Calculated properties

Pd5Li2Sb (space group I4/mmm, #139), on the lattice of Pd5Cu2Sb by PBEsol+DMFT => long-time d-shell moment in the paramagnet (maximum over sites) 0.019 μ_B, largest equal-time local magnetic moment of any d shell 0.659 μ_B, mass enhancement m*/m 1.022
BaFeCoP2 (space group I-4m2, #119) by DFT (LDA) => density of electronic states g(E) within roughly 0.4 eV on either side of the Fermi level 0.585 states/eV per atom